Q: What does r2SCAN+rVV10 give for a surface Si atom (bonded to 3 Si, and to C of the adsorbate; 0.4 Å below the adsorbate-free surface's top heavy atom; one of 2 alike) beside the adsorbed product of the step MgCp2 → Mg(C5H5)* + C5H5* on unpassivated silicon (100) in the p(2×2) tilted-dimer structure (adsorbate coverage of 0.85 per nm²) (remark: the product may have lower forms)?
A: The length of the shortest silicon–silicon bond is 2.33 angstrom, the upper end of the Si–Si bond-length range is 2.41 angstrom and the silicon–carbon bond distance to the adsorbate is 2.14 angstrom.